According to hybrid DFT (HSE06), Zn$_2$CdBeS$_4$ in R3m, No. 160 has a calculated band gap of 2.87 eV.

At the M06-SX level, NaCl-type lanthanum phosphide shows a calculated band gap of 0.16 eV.